Computed values

## AlAs [F-43m], in tension along [100], other stresses relaxed
RPBE results
true tensile stress σ at ε = 15%: 12.5 GPa
true tensile stress σ at ε = 17.5%: 14.5 GPa
true tensile stress σ at ε = 20%: 16.3 GPa
true tensile stress σ at ε = 22.5%: 18.0 GPa
true tensile stress σ at ε = 25%: 19.3 GPa
true tensile stress σ at ε = 27.5%: 20.3 GPa

## a regular Ga-O bond near the interface of amorphous Al2O3 on amorphous In3GaZn2O8, 0.4 Å into the amorphous Al2O3 from interface 1, total charge 0, reaction: Ga-O + NH3 → Ga-NH2 + H-O
HISS results
remark: one path at one site in one model; a doubtful saddle; no saddle lies above both ends; not checked against measurements
forward reaction barrier: 1.60 eV

## amorphous In-Ga-Zn oxide (In:Ga:Zn = 5:1:3), Ga atom (bonded to 4 O; 3.21 Å from the defect) at interstitial H (charge -1; as H on metal; nearest metals Zn at 1.7 Å, In at 1.8 Å, Zn at 2.6 Å, Zn at 3.1 Å and Ga at 3.2 Å)
HSE06 on r2SCAN geometries results
remark: such values missed their lab check; a learned potential made the glass; usually not the lowest form at this charge
C_Q(⁷¹Ga): 12.5 MHz

## clean ruthenium (0001) surface, phenol adsorbed, supercell area 1.01 nm², p_gas = 10 Pa
transition-state theory on optB88-vdW//r2SCAN+rVV10 results
remark: not checked against measurements
log10(equilibrium coverage) of the molecularly adsorbed species at 250 °C, as a fraction of sites and with reactions neglected: 0.0

## wurtzite AlN, Ru_Al
DD-RSH-CAM results
emission bandwidth at 300 K for hole capture by a center of charge 0: 0.63 eV

## the reaction Ni(cyclo[C(CHCH3)CHCHCHCH])* → Ni* + cyclo[C(CHCH3)CHCHCHCH]* on Al/Ni-terminated NiAl(110)
r2SCAN+rVV10//rev-vdW-DF2 results
remark: this method puts whole depositions too far uphill
reaction energy relative to isolated adsorbed species, without coadsorbate interactions: 1.09 eV

## GaN(0001), with three F for every four top Ga atoms, band of the Ga-F stretch of F bonded to Ga (3 modes per cell), simulation cell of 1.0 nm²
rev-vdW-DF2 results
remark: the slab has an unscreened polarization field
intensity-weighted ⟨ν̃_harm⟩: 627 1/cm

## one molecule of O2 on freestanding holey graphene with one carbon hexagon removed and the 6 C atoms bordering the hole exchanged for N, at the transition state for permeation
rev-vdW-DF2 on r2SCAN+rVV10 geometries results
magnetic moment from the integrated net spin density: 2 μB

## a Ga dangling bond (backed by two As and one O) near the interface of Al2O3 on Ga-terminated GaAs(001), 0.8 Å into the GaAs from interface 1, the upper cation-terminated (001) face of GaAs against Al2O3, total charge 0, reaction: Ga• + H2O → Ga-OH + H
r2SCAN results
remark: one path at one site in one model; the released atom ends up bonded, not free; an end point may not be fully relaxed; the path dips below its start; the products have a lower arrangement; not checked against measurements
energy of reaction (final minus initial state): 0.31 eV

## gas-phase ion-pair formation e⁻ + SnMe3(OSiH3) → SnMe2(OSiH3)⁺ + CH3⁻ + e⁻
B2GP-PLYP-D3(BJ)//ωB97X-D3(BJ) results
remark: not checked against measurements
thermochemical threshold Eth(0 K): 9.61 eV

## clean GaP(001)-(2×4) in the mixed-dimer model, reaction SiH4(g) → SiH3* + H* (dissociative adsorption; SiH3 goes to the P atom and H to the Ga atom) at the two atoms of one dimer (bare Ga and bare P), surface supercell of 2.36 nm²
RPBE//r2SCAN+rVV10 results
remark: r2SCAN+rVV10 missed its lab check on barriers
energy barrier measured from the adsorbed state: 0.71 eV
transition-state energy relative to the separated reactants: 0.76 eV
reverse barrier height Eb,rev: 1.18 eV
maximum uphill energy along the reaction pathway, from any state to any later one: 0.76 eV

## indium at the coincidence-lattice interface of copper (111) with the tantalum-terminated (0001) face of WC-type TaN, solute on an Cu site, 1.1 Å from the interface, 0.66 nm²/solute, 4:3 matched surface cells, rotated 30°, TaN strained by -0.6%/-0.6%
r2SCAN results
remark: not checked against measurements; an idealized interface, with no sites tried inside the TaN
segregation energy from substitutional solution in bulk copper (negative when the solute is bound): 0.07 eV

## SiH2CH2CHCH2* → CH2CHCH2* + SiH2* on Si-terminated CoSi2(111)
rev-vdW-DF2 results
remark: not checked against measurements
reaction energy relative to isolated adsorbed species, without coadsorbate interactions: -0.01 eV

## amorphous InGaZnO4 of low density (4.75 g/cm³), O atom (bonded to 1 In and 3 Zn; 3.64 Å from the defect) at an O vacancy holding one H (charge -1; as H on metal; the missing O was bonded to 2 In, 1 Ga and 1 Zn; nearest metals Zn at 2.1 Å, Ga at 2.2 Å, In at 2.6 Å, Ga at 3.2 Å and In at 3.2 Å)
r2SCAN results
remark: not checked against measurements; a learned potential made the glass; it may ionize in a larger cell; metals trap two of the electrons, and in HSE06 such forms are almost never as stable as charge +1; includes a lasting rearrangement of the glass; without the cell's charged background, about 0.2 eV higher per unit of positive charge; with the core hole its sign may differ
initial-state oxygen 1s core-electron binding energy minus its mean value in the film without defects: -0.19 eV
change in the atom's initial-state O 1s binding energy on introducing the defect: 0.04 eV

## amorphous indium gallium zinc oxide with an atomic ratio of In:Ga:Zn = 2:1:1, O atom (bonded to 1 In and 3 Zn at 1.94 to 2.18 Å), pristine, quenched model 3
r2SCAN results
remark: such values missed their lab check; a learned potential made the glass
C_Q(¹⁷O): -1.81 MHz
quadrupolar asymmetry parameter ηQ: 0.36

## amorphous In-Ga-O with In:Ga = 1:5, O atom (bonded to 3 Ga; 2.59 Å from the defect) at an O vacancy holding one H (charge +1; as H on metal; the missing O was bonded to 3 Ga; nearest metals Ga at 1.9 Å, Ga at 2.1 Å, Ga at 2.3 Å, In at 3.0 Å and Ga at 3.4 Å)
r2SCAN results
remark: such values missed their lab check; a learned potential made the glass
C_Q(¹⁷O): 6.22 MHz
quadrupolar asymmetry parameter ηQ: 0.60

## the gas-phase reaction Zr(MeCp)(OtBu)3 → Zr(MeCp)(OH)(OtBu)2 + Me2C=CH2
PBE0-D3(BJ) results
absolute value of the TS imaginary frequency: 1513 1/cm
breaking C-H bond length in the transition state: 1.254 Å
breaking O-C bond length in the transition state: 2.160 Å
O···H separation in the TS structure for the nascent bond: 1.417 Å

## intermetallic Al3Ta [I4/mmm], (112) surface, axes: 3.8 × 3.8 × 8.6 Å
RPBE//rev-vdW-DF2 results
remark: not checked against measurements
work function φ: 4.24 eV
experimental value: Al3Ta (phase not stated): work function = 3 eV (1500 K, approximate)

## SiF2 adsorbate on the Co/Si-terminated CoSi(100) facet
RPBE//rev-vdW-DF2 results
remark: the same calculation in rev-vdW-DF2 missed its lab check
adsorption energy ΔE_ads (exothermic negative): -1.72 eV
formation energy referenced to gas-phase HF, SiH4 and H2: -2.60 eV

## Al2O3 on SiO2 (both amorphous), interstitial H (charge +1; 1.9 Å into the amorphous SiO2 from the interface; nearest its centre are H at 0.0 Å, O at 1.0 Å and O at 2.2 Å) in a stack
PBEsol on HSE06 geometries results
remark: atoms' shifts narrowly missed their lab check; one small model of the interface
defect-induced O 1s BE shift without final-state effects (one atom 3.5 Å from the defect center, lower signed value of the 2 site types there): 0.67 eV
change in O 1s binding energy on introducing the defect (initial-state model, 2-atom average for the higher-valued of 2 kinds of site 3.5 Å from the defect centre): 0.76 eV
defect-induced initial-state Si 2p core-level shift for one atom 3.6 Å from the defect center: 0.64 eV

## water interstitial (H2O or 2 OH) in amorphous In-Ga-Zn oxide of atomic ratio In:Ga:Zn = 1:3:6, at a site beside a void where it rests at charge 0 as two hydroxyls, with O bonded to Zn at 1.93 Å, Zn at 1.93 Å, and O bonded to Ga at 1.86 Å, Zn at 1.92 Å, Fermi level at the conduction band minimum, against water vapour
HSE06 (relaxed in HSE06) results
remark: a learned potential made the glass; not checked against measurements, and a related check on crystals missed; without dispersion; one site in one model; includes a lasting rearrangement of the glass
E_f (q = 0): -1.61 eV

## the aqueous reaction HCl + Hf(OH)3(OHfF(OH)2) → HfFCl(OH)2 + Hf(OH)4, undissociated molecules at 1 mol/L in pure water, no explicit solvent
DLPNO-CCSD(T)/CBS//B3LYP-D4 plus ωB97M-V/SMD solvation results
remark: checked against only a few measurements
ΔG_rxn at 25 °C: -22.2 kJ mol⁻¹

## clean RuAl(110) slab, surface Ru atom (bonded to 6 Al and 4 Ru, and to Cl and Al of the adsorbate; 0.1 Å above the adsorbate-free surface's top heavy atom) beside reacted AlCl3 (split into AlCl2 (on Ru) and Cl (on Al and Ru)), adsorbed at an areal density of 1.00/nm²
r2SCAN+rVV10 results
remark: other products may be lower
shortest Ru–Al bond length: 2.54 Å
longest Ru-Al bond distance: 2.68 Å
minimum bond distance r_min(Ru–Ru): 2.94 Å
maximum bond distance r_max(Ru–Ru): 3.14 Å
r(Ru_surf–Cl_ads): 2.51 Å
r(Ru_surf–Al_ads): 2.67 Å

## Ir(111) whose terrace holds 8.8 F atoms per nm², etch step *IrF4 + *F → IrF5(g) (the Ir is an adatom, and takes F from the terrace), cell area 1.02 nm²
r2SCAN+rVV10 results
remark: its electronic state is in doubt
net Bader charge on the reacting F atom at the saddle point: -0.57 e

## amorphous In-Ga-Zn oxide (In:Ga:Zn = 4:1:1), In atom (neighbours O at 2.07, 2.11, 2.16 and 2.21 Å; H at 1.80 Å; nearest metal Ga at 3.03 Å; 1.6 Å from the defect) at an O vacancy holding two H (charge +2; as one H on metal and a hydroxyl; the missing O was bonded to 2 In, 1 Ga and 1 Zn; nearest metals In at 1.6 Å, Ga at 2.4 Å, In at 2.5 Å, Zn at 2.8 Å and In at 3.7 Å)
LAK on r2SCAN geometries results
remark: such values missed their lab check, which had only other elements; a learned potential made the glass
¹¹⁵In quadrupole coupling C_Q (eQV_zz/h): -187 MHz
quadrupolar asymmetry parameter ηQ: 0.48

## gas-phase reaction e + MoSCl → MoCl + S⁺ + 2e
r2SCAN-D4//ωB97X-D3(BJ) results
remark: not checked against measurements
thermochemical threshold Eth(0 K): 14.89 eV

## (2×1)-reconstructed Si(100) with each dimer capped by one OH and one H (OH groups all on the same side of the row), reaction OH* + BuSH → SBu* + H2O (BuSH = butanethiol), supercell area of 1.18 nm²
ωB97M-V//r2SCAN+rVV10 results
remark: not checked against measurements
reaction energy from the separated reactants to the adsorbed products: -0.65 eV
reaction energy between isolated reactants and isolated products: -0.12 eV
reaction energy from the separated reactants to the separated products, with the surface annealed: -0.24 eV
E_des of the gaseous product: 0.53 eV

## bromellite (BeO), Co_i, atoms exchanged with reservoirs of the pure elements
HSE06 results
remark: a lower state may be missing; a hybrid suits this metal reservoir poorly; not checked against measurements
formation energy in the -2 charge state with the Fermi level at the valence band maximum: 25.04 eV
formation energy in the -3 charge state with the Fermi level at the valence band maximum: 33.88 eV

## P21/c monoclinic phase of Hf0.5Zr0.5O2 with Ga dopants on 12.5% of cation sites and Nb co-dopants on 12.5%, 0 GPa, Hf12Zr12Ga4Nb4O64 quasirandom supercell, single configuration
HSE06 on r2SCAN+rVV10 geometries results
remark: not checked against measurements
total energy relative to the ferroelectric orthorhombic phase (Pca21): -63.4 meV per formula unit

## TiN (100), bare, tricarbonyl(trimethylenemethane)ruthenium adsorbed on a full inhibitor layer of methanethiol (bound by MeSH → CH3S* + ½ H2; 6.2 per nm²), less one molecule per cell,, supercell area of 1.78 nm²
r2SCAN+rVV10 results
shortest O–Ti distance between the molecule and the surface (O in the molecule, Ti in the surface): 2.53 Å
vertical distance of the precursor's Ru above the undisturbed layer's highest heavy atom: 2.1 Å
Q_Bader(adsorbate): -0.04 e

## gaseous Bi(nPr)3
PBE0-D3(BJ) results
interatomic distance between the central bismuth atom and the carbon atom of the ligand: 2.268 Å
IAO charge on the central Bi: 0.66 e
Bader partial charge on the Bi centre: 0.89 e

## oxygen–yttrium neutral-atom pair in isolation, in the lowest electronic state located
scalar-relativistic r2SCAN results
highest occupied molecular orbital energy at a separation of 0.45 Å: -3.61 eV
highest occupied molecular orbital energy at a separation of 0.5 Å: -3.40 eV
highest occupied molecular orbital energy at a separation of 0.6 Å: -2.83 eV
highest occupied molecular orbital energy at a separation of 0.7 Å: -3.10 eV
highest occupied molecular orbital energy at a separation of 0.8 Å: -1.75 eV
highest occupied molecular orbital energy at a separation of 0.9 Å: -2.50 eV